Calculated properties

## cobalt distannide (CoSn2) (No. 140), +2.4% uniaxial strain along [100], other dimensions held
HSE06 results
remark: without LO-TO splitting
ω_max(Γ): 226 cm-1

## TiSeHI (No. 160)
r²SCAN+D3(BJ) results
remark: without LO-TO splitting
ω_max(Γ): 893 cm-1